First-principles data

Au2Ag3In (P-6m2) by SOGGA => average volume per atom 17.4 Å^3/atom
MgGeO2 (P63mc) by r²SCAN+rVV10 => average volume per atom 13.7 Å^3/atom
ScZrTi2P2 (I4mm) by GGA-PBEsol => average volume per atom 16.0 Å^3/atom
AuSbS2 (Pnma) by rVV10 => average volume per atom 24.9 Å^3/atom